Compound & System & Method & Remark & Total net Bader charge summed over the adsorbate atoms [e] & Adsorption-induced work function shift Δφ [eV] & Highest harmonic vibrational frequency of the adsorbate [cm^-1] \\
\hline
NH2NH adsorbed on Rh(211) precovered with 1.7 hfac per nm² & 1.78 nm² cell, hfac: hexafluoroacetylacetonate & rev-vdW-DF2 & the layer rearranges into a higher form than its reference, and a lower one may exist; the layer has a lower arrangement that the search missed; the search may have missed a lower arrangement of the layer & 0.08 & -0.24 & 3451 \\